Relaxed structures from a DFT study of interstitial Co at the perfect screw dislocation in Si (Fd-3m)

They can include metastable forms and reference structures, such as a clean host or a free molecule. Learned potentials proposed many of the starting structures, and made any amorphous part.

The defect in the dipole's cell (CoSi576, net moment 1 μB), relaxed in r2SCAN:
577
Lattice="20.3435 -18.8596 1.9249 19.8426 18.8596 -1.9245 0 0 15.3992" pbc="T T T"
Si 28.892 9.817 -0.965
Si 13.285 8.963 -0.684
Si 26.656 9.08 -0.739
Si 13.28 6.608 -0.621
Si 24.412 13.011 -0.578
Si 17.764 5.876 -0.457
Si 24.44 5.923 -0.531
Si 19.974 9.04 -0.492
Si 15.504 9.773 -0.549
Si 22.195 9.845 -0.536
Si 15.503 12.131 -0.518
Si 22.189 12.204 -0.486
Si 19.982 6.684 -0.448
Si 17.721 12.934 -0.444
Si 17.794 3.522 -0.315
Si 17.7 15.289 -0.316
Si 19.912 16.105 -0.295
Si 19.852 18.457 -0.05
Si 15.735 0.363 -0.023
Si 39.063 0.387 0.004
Si 13.571 -0.453 0.052
Si 5.598 0.442 0.078
Si 24.66 -3.485 0.413
Si 13.505 -2.812 0.361
Si 5.487 2.786 0.357
Si 34.517 3.468 0.371
Si 32.293 2.647 0.472
Si 11.32 -3.702 0.643
Si 26.883 -2.668 0.58
Si 7.719 3.508 0.609
Si 11.308 -6.02 0.715
Si 7.711 5.883 0.707
Si 30.026 6.673 0.826
Si 29.144 -9.034 0.928
Si 29.141 -6.669 0.856
Si 30.024 9.032 0.911
Si 9.055 -6.684 1.038
Si 9.926 9.014 0.979
Si 27.774 6.01 1.15
Si 9.926 6.651 1.055
Si 31.357 -5.9 1.192
Si 27.808 3.695 1.151
Si 12.161 9.758 1.196
Si 25.545 9.853 1.234
Si 31.346 -3.523 1.291
Si 14.411 5.842 1.35
Si 25.544 12.217 1.297
Si 6.764 -2.664 1.375
Si 12.205 2.677 1.353
Si 16.633 6.645 1.442
Si 23.325 6.705 1.404
Si 16.626 9.002 1.392
Si 23.319 9.063 1.371
Si 18.847 9.806 1.432
Si 14.378 12.913 1.395
Si 4.545 -3.486 1.496
Si 33.579 -2.802 1.53
Co 27.582 1.436 1.491
Si 25.582 2.798 1.527
Si 14.427 3.485 1.496
Si 21.104 5.904 1.484
Si 18.839 12.162 1.474
Si 21.057 12.968 1.462
Si 10.287 -0.55 1.604
Si 18.92 2.736 1.643
Si 21.132 3.548 1.618
Si 21.029 15.322 1.601
Si 33.467 -0.457 1.797
Si 23.38 -0.368 1.935
Si 2.199 0.418 1.902
Si 12.405 0.353 1.885
Si 18.989 0.386 1.913
Si 35.694 0.359 1.901
Si 16.783 -0.432 1.96
Si 6.678 -0.339 2.025
Si 25.58 0.38 1.963
Si 19.158 -16.121 2.173
Si 21.369 -15.305 2.197
Si 21.288 -3.535 2.22
Si 16.833 -2.784 2.191
Si 35.649 2.703 2.248
Si 21.348 -12.95 2.33
Si 19.09 -6.698 2.341
Si 14.621 -3.589 2.292
Si 23.503 -2.72 2.277
Si 4.362 3.575 2.283
Si 16.879 -12.221 2.366
Si 23.566 -12.147 2.408
Si 16.875 -9.862 2.419
Si 23.566 -9.79 2.444
Si 19.097 -9.056 2.381
Si 14.633 -5.943 2.419
Si 21.31 -5.892 2.356
Si 14.654 -13.027 2.451
Si 25.789 -6.626 2.527
Si 10.155 -2.774 2.51
Si 31.129 3.454 2.521
Si 12.416 -9.088 2.615
Si 25.786 -8.982 2.584
Si 12.418 -6.741 2.627
Si 28.034 -3.487 2.63
Si 28.026 -5.859 2.721
Si 8.815 2.867 2.656
Si 31.138 5.826 2.679
Si 8.712 0.561 2.931
Si 28.893 9.827 2.891
Si 7.935 -5.867 3.03
Si 11.06 5.848 3.048
Si 32.507 -6.75 3.113
Si 28.877 2.847 3.082
Si 26.66 6.706 3.144
Si 26.664 9.067 3.131
Si 7.947 -3.498 3.151
Si 30.246 -2.779 3.248
Si 28.665 0.523 3.2
Si 11.062 3.482 3.185
Si 13.285 6.632 3.233
Si 13.279 8.993 3.169
Si 24.438 5.922 3.325
Si 15.504 9.78 3.3
Si 22.192 9.838 3.31
Si 15.498 12.136 3.33
Si 24.408 13.001 3.26
Si 34.709 -3.59 3.447
Si 17.757 5.869 3.39
Si 19.977 6.677 3.398
Si 19.971 9.033 3.355
Si 22.187 12.195 3.36
Si 17.717 12.941 3.405
Si 36.923 -2.785 3.548
Si 3.395 -2.717 3.478
Si 15.566 2.697 3.478
Si 17.782 3.512 3.528
Si 24.47 3.563 3.456
Si 17.695 15.297 3.536
Si 22.253 2.766 3.563
Si 19.906 16.108 3.559
Si 3.244 -0.377 3.816
Si 36.873 -0.431 3.774
Si 15.607 0.355 3.834
Si 22.297 0.418 3.841
Si 32.494 0.362 3.847
Si 39.081 0.385 3.827
Si 19.836 18.459 3.82
Si 13.381 -0.46 3.933
Si 26.687 -0.454 3.935
Si 20.106 -0.404 3.862
Si 5.409 0.437 3.896
Si 22.495 -16.092 4.096
Si 18.026 -15.347 4.129
Si 17.952 -3.571 4.13
Si 20.164 -2.756 4.113
Si 13.491 -2.804 4.209
Si 30.406 -0.58 4.213
Si 5.474 2.795 4.208
Si 34.511 3.486 4.234
Si 18.003 -12.991 4.27
Si 24.687 -12.931 4.336
Si 20.223 -12.184 4.264
Si 20.215 -9.829 4.308
Si 15.753 -6.73 4.331
Si 22.427 -6.673 4.308
Si 17.972 -5.927 4.259
Si 24.62 -3.521 4.273
Si 13.528 -12.254 4.424
Si 15.753 -9.089 4.36
Si 22.437 -9.028 4.355
Si 24.646 -5.875 4.411
Si 32.286 2.683 4.364
Si 26.91 -12.151 4.51
Si 13.533 -9.897 4.493
Si 26.911 -9.796 4.526
Si 11.258 -3.527 4.457
Si 26.845 -2.759 4.456
Si 7.659 3.684 4.495
Si 11.266 -5.902 4.551
Si 7.671 6.003 4.572
Si 29.147 -6.69 4.709
Si 30.011 6.644 4.674
Si 29.141 -9.048 4.775
Si 9.931 9.021 4.831
Si 30.017 9.009 4.755
Si 9.05 -6.669 4.896
Si 9.924 6.664 4.901
Si 31.402 -6.033 5.029
Si 27.789 5.895 5.033
Si 31.417 -3.715 5.108
Si 27.788 3.526 5.112
Si 12.163 9.766 5.074
Si 25.531 9.87 5.077
Si 25.531 12.225 5.146
Si 6.773 -2.696 5.195
Si 12.215 2.647 5.23
Si 14.41 5.83 5.197
Si 16.627 8.999 5.239
Si 23.313 9.065 5.22
Si 4.551 -3.502 5.333
Si 14.434 3.468 5.348
Si 21.096 5.906 5.332
Si 16.631 6.64 5.291
Si 23.315 6.707 5.253
Si 18.848 9.806 5.279
Si 18.843 12.163 5.319
Si 14.385 12.911 5.254
Si 21.063 12.973 5.308
Si 33.598 -2.812 5.38
Si 25.57 2.772 5.394
Si 21.04 15.329 5.445
Si 8.692 0.531 5.452
Si 18.909 2.736 5.487
Si 21.121 3.551 5.463
Si 33.664 -0.451 5.679
Si 6.573 -0.372 5.729
Si 18.971 0.384 5.736
Si 16.78 -0.436 5.761
Si 23.401 -0.383 5.806
Si 2.199 0.416 5.799
Si 25.597 0.433 5.772
Si 35.83 0.36 5.759
Si 12.301 0.323 5.878
Si 19.163 -16.125 6.015
Si 21.375 -15.315 6.042
Si 16.825 -2.786 6.03
Si 14.614 -3.596 6.135
Si 21.279 -3.537 6.077
Si 23.492 -2.728 6.138
Si 35.671 2.701 6.09
Si 4.359 3.573 6.138
Si 21.351 -12.96 6.177
Si 16.879 -12.215 6.218
Si 19.095 -9.054 6.233
Si 19.087 -6.699 6.196
Si 21.306 -5.893 6.209
Si 14.657 -13.018 6.313
Si 23.571 -12.159 6.259
Si 16.874 -9.858 6.272
Si 23.562 -9.804 6.294
Si 14.63 -5.951 6.259
Si 12.404 -9.094 6.437
Si 25.79 -9.026 6.431
Si 12.407 -6.735 6.427
Si 25.782 -6.667 6.374
Si 8.823 2.753 6.363
Si 31.116 3.475 6.413
Si 28.016 -3.551 6.467
Si 10.164 -2.883 6.503
Si 31.131 5.846 6.539
Si 28.014 -5.905 6.579
Si 30.379 -0.613 6.709
Si 28.889 9.815 6.734
Si 10.267 -0.578 6.781
Si 7.917 -5.862 6.888
Si 11.043 5.843 6.892
Si 32.509 -6.742 7.011
Si 7.916 -3.497 7.029
Si 30.264 -2.92 6.96
Si 28.907 2.747 7.044
Si 11.031 3.475 7.008
Si 26.644 6.738 6.953
Si 13.287 8.959 7.016
Si 26.651 9.084 6.961
Si 13.281 6.605 7.079
Si 24.41 13.014 7.116
Si 17.762 5.877 7.241
Si 24.433 5.929 7.17
Si 19.979 6.685 7.249
Si 19.972 9.041 7.206
Si 15.505 9.77 7.15
Si 22.194 9.846 7.16
Si 15.506 12.128 7.181
Si 22.188 12.205 7.212
Si 34.715 -3.595 7.301
Si 3.414 -2.716 7.319
Si 15.581 2.705 7.336
Si 24.443 3.573 7.304
Si 17.724 12.933 7.255
Si 36.924 -2.785 7.408
Si 22.23 2.766 7.41
Si 17.791 3.522 7.382
Si 17.704 15.288 7.384
Si 19.914 16.105 7.405
Si 32.41 0.316 7.565
Si 19.856 18.457 7.647
Si 13.569 -0.453 7.749
Si 3.373 -0.374 7.673
Si 20.056 -0.405 7.706
Si 36.886 -0.435 7.668
Si 15.733 0.363 7.673
Si 22.251 0.414 7.671
Si 39.072 0.387 7.699
Si 26.654 -0.383 7.758
Si 5.598 0.442 7.777
Si 22.491 -16.091 7.955
Si 18.039 -15.34 7.973
Si 17.937 -3.568 7.979
Si 20.147 -2.756 7.963
Si 28.779 0.528 7.985
Si 18.012 -12.986 8.116
Si 20.23 -12.181 8.11
Si 17.961 -5.924 8.11
Si 24.638 -3.513 8.117
Si 13.504 -2.812 8.059
Si 5.487 2.786 8.056
Si 34.526 3.469 8.073
Si 24.69 -12.932 8.196
Si 20.221 -9.826 8.156
Si 15.749 -9.084 8.212
Si 22.442 -9.023 8.202
Si 15.743 -6.727 8.183
Si 22.434 -6.667 8.157
Si 32.306 2.646 8.188
Si 13.521 -12.234 8.276
Si 13.521 -9.869 8.341
Si 24.657 -5.87 8.256
Si 11.319 -3.703 8.341
Si 26.86 -2.709 8.274
Si 7.719 3.507 8.309
Si 26.905 -12.134 8.409
Si 26.909 -9.785 8.406
Si 11.306 -6.021 8.413
Si 7.711 5.88 8.408
Si 30.013 6.672 8.529
Si 29.147 -9.051 8.633
Si 29.15 -6.692 8.565
Si 30.02 9.031 8.61
Si 9.054 -6.686 8.736
Si 9.928 9.007 8.685
Si 9.927 6.645 8.758
Si 31.37 -5.929 8.894
Si 27.749 3.683 8.911
Si 27.761 6.006 8.854
Si 12.165 9.748 8.9
Si 25.538 9.869 8.927
Si 31.37 -3.562 8.986
Si 25.541 12.228 8.993
Si 6.763 -2.663 9.074
Si 12.206 2.677 9.053
Si 14.411 5.842 9.051
Si 16.633 6.645 9.143
Si 23.317 6.713 9.102
Si 16.627 9.001 9.092
Si 23.315 9.07 9.069
Si 18.847 9.807 9.132
Si 14.384 12.907 9.096
Si 4.544 -3.483 9.193
Si 33.593 -2.81 9.229
Si 25.566 2.793 9.231
Si 14.427 3.485 9.197
Si 21.098 5.908 9.183
Si 18.839 12.162 9.175
Si 21.057 12.969 9.162
Si 10.287 -0.549 9.302
Si 18.91 2.737 9.343
Si 21.12 3.552 9.318
Si 21.029 15.323 9.302
Si 33.511 -0.461 9.493
Si 23.332 -0.382 9.636
Si 2.201 0.418 9.601
Si 12.407 0.353 9.585
Si 18.967 0.387 9.618
Si 25.5 0.436 9.585
Si 35.726 0.359 9.596
Si 16.767 -0.433 9.662
Si 6.677 -0.339 9.725
Si 19.163 -16.121 9.867
Si 21.373 -15.304 9.894
Si 21.275 -3.541 9.92
Si 16.828 -2.785 9.892
Si 35.672 2.704 9.941
Si 21.349 -12.95 10.029
Si 19.087 -6.701 10.041
Si 14.617 -3.59 9.992
Si 23.486 -2.724 9.974
Si 4.362 3.576 9.982
Si 16.881 -12.22 10.065
Si 23.567 -12.148 10.108
Si 16.874 -9.862 10.119
Si 23.566 -9.79 10.144
Si 19.096 -9.057 10.08
Si 14.63 -5.945 10.119
Si 21.305 -5.895 10.056
Si 14.658 -13.026 10.151
Si 25.791 -6.63 10.226
Si 10.155 -2.773 10.209
Si 31.159 3.489 10.227
Si 12.413 -9.09 10.314
Si 25.786 -8.986 10.285
Si 12.415 -6.742 10.326
Si 28.041 -3.499 10.31
Si 28.029 -5.868 10.419
Si 8.815 2.866 10.357
Si 31.154 5.854 10.377
Si 28.805 0.565 10.51
Si 8.712 0.561 10.631
Si 28.892 9.835 10.588
Si 7.934 -5.864 10.728
Si 28.91 2.877 10.746
Si 32.516 -6.763 10.818
Si 7.947 -3.496 10.85
Si 11.061 5.845 10.751
Si 26.648 6.748 10.823
Si 26.655 9.097 10.824
Si 30.263 -2.795 10.913
Si 11.063 3.48 10.887
Si 13.285 6.63 10.937
Si 13.28 8.992 10.875
Si 24.435 5.939 11.022
Si 15.505 9.779 11.003
Si 22.191 9.84 11.011
Si 15.499 12.135 11.034
Si 24.407 13.003 10.961
Si 34.717 -3.597 11.147
Si 24.449 3.584 11.149
Si 17.757 5.87 11.092
Si 19.975 6.679 11.099
Si 19.97 9.035 11.056
Si 22.187 12.197 11.061
Si 17.717 12.94 11.108
Si 36.928 -2.787 11.249
Si 3.395 -2.717 11.178
Si 15.565 2.697 11.18
Si 17.78 3.513 11.232
Si 17.694 15.297 11.239
Si 22.24 2.772 11.262
Si 19.906 16.108 11.261
Si 3.243 -0.377 11.517
Si 36.889 -0.433 11.475
Si 26.776 -0.332 11.453
Si 15.604 0.356 11.54
Si 22.275 0.421 11.537
Si 32.537 0.362 11.521
Si 39.092 0.386 11.528
Si 19.835 18.459 11.526
Si 13.38 -0.459 11.636
Si 20.09 -0.402 11.564
Si 5.408 0.437 11.596
Si 22.496 -16.092 11.795
Si 18.042 -15.342 11.825
Si 17.951 -3.569 11.831
Si 20.162 -2.753 11.815
Si 30.429 -0.566 11.762
Si 13.491 -2.803 11.91
Si 5.474 2.796 11.908
Si 34.545 3.494 11.923
Si 18.011 -12.986 11.968
Si 24.688 -12.93 12.036
Si 20.23 -12.177 11.963
Si 20.223 -9.82 12.007
Si 15.756 -6.725 12.031
Si 22.44 -6.656 12.006
Si 17.973 -5.923 11.96
Si 24.64 -3.484 11.958
Si 32.332 2.688 12.041
Si 13.542 -12.239 12.121
Si 15.758 -9.081 12.06
Si 22.445 -9.015 12.054
Si 24.663 -5.847 12.106
Si 26.86 -2.661 12.087
Si 26.911 -12.151 12.21
Si 13.54 -9.886 12.192
Si 26.911 -9.796 12.227
Si 11.266 -5.898 12.25
Si 11.259 -3.524 12.156
Si 7.659 3.685 12.195
Si 7.671 6.004 12.273
Si 29.147 -6.685 12.41
Si 30.023 6.666 12.366
Si 29.14 -9.045 12.476
Si 9.93 9.025 12.532
Si 30.022 9.026 12.451
Si 9.05 -6.663 12.595
Si 9.923 6.666 12.601
Si 31.403 -6.03 12.723
Si 27.782 3.593 12.737
Si 27.79 5.942 12.691
Si 31.414 -3.712 12.796
Si 12.16 9.775 12.775
Si 25.53 9.876 12.78
Si 25.531 12.229 12.85
Si 6.773 -2.695 12.895
Si 12.215 2.647 12.932
Si 14.41 5.83 12.899
Si 16.627 8.999 12.941
Si 23.313 9.068 12.922
Si 4.551 -3.5 13.034
Si 21.098 5.909 13.033
Si 16.632 6.641 12.994
Si 23.316 6.711 12.956
Si 18.849 9.806 12.981
Si 18.843 12.164 13.021
Si 14.381 12.914 12.955
Si 21.063 12.972 13.01
Si 33.598 -2.815 13.074
Si 25.582 2.796 13.069
Si 14.435 3.468 13.051
Si 21.04 15.329 13.147
Si 8.692 0.531 13.152
Si 18.911 2.737 13.19
Si 21.121 3.555 13.167
Si 33.679 -0.453 13.368
Si 6.573 -0.371 13.43
Si 18.976 0.386 13.445
Si 25.661 0.453 13.38
Si 16.785 -0.433 13.467
Si 23.445 -0.365 13.46
Si 2.199 0.416 13.502
Si 35.842 0.363 13.455
Si 12.3 0.323 13.581
Si 19.168 -16.124 13.716
Si 21.379 -15.312 13.743
Si 16.828 -2.783 13.732
Si 14.617 -3.592 13.836
Si 21.294 -3.526 13.773
Si 23.51 -2.706 13.828
Si 35.678 2.703 13.791
Si 4.359 3.574 13.838
Si 21.354 -12.956 13.878
Si 16.89 -12.207 13.916
Si 19.103 -9.046 13.933
Si 19.096 -6.69 13.894
Si 21.316 -5.882 13.908
Si 14.67 -13.008 14.009
Si 23.573 -12.153 13.958
Si 16.882 -9.85 13.971
Si 23.566 -9.796 13.993
Si 14.633 -5.946 13.959
Si 12.41 -9.083 14.135
Si 25.793 -9.014 14.129
Si 12.41 -6.727 14.127
Si 25.787 -6.651 14.069
Si 28.002 -3.495 14.135
Si 8.823 2.754 14.062
Si 31.178 3.514 14.063
Si 10.165 -2.882 14.203
Si 30.428 -0.615 14.245
Si 31.155 5.873 14.227
Si 28.01 -5.864 14.262
Si 10.267 -0.578 14.483
Si 7.918 -5.861 14.588
Si 30.252 -2.897 14.635
Si 28.956 2.852 14.597
Si 11.043 5.844 14.591
Si 26.649 6.732 14.642
Si 32.503 -6.729 14.714
Si 7.917 -3.496 14.729
Si 11.03 3.476 14.708
Si 34.706 -3.591 15.003
Si 3.414 -2.718 15.021
Si 15.583 2.705 15.037
Si 24.466 3.566 14.997
Si 36.917 -2.783 15.11
Si 22.248 2.773 15.106
Si 32.406 0.326 15.235
Si 28.791 0.622 15.241
Si 3.373 -0.375 15.376
Si 20.098 -0.399 15.402
Si 36.873 -0.433 15.376
Si 26.678 -0.345 15.402
Si 22.307 0.423 15.352
Si 22.49 -16.09 15.657
Si 18.044 -15.337 15.675
Si 17.949 -3.56 15.678
Si 20.162 -2.75 15.661
Si 18.015 -12.983 15.817
Si 20.233 -12.176 15.81
Si 17.97 -5.916 15.808
Si 24.69 -12.93 15.895
Si 20.226 -9.82 15.856
Si 15.758 -9.074 15.91
Si 22.447 -9.014 15.902
Si 15.751 -6.718 15.882
Si 22.444 -6.655 15.856
Si 13.539 -12.213 15.971
Si 13.532 -9.853 16.039
Si 24.667 -5.849 15.953
Si 26.905 -12.129 16.108
Si 26.908 -9.779 16.103
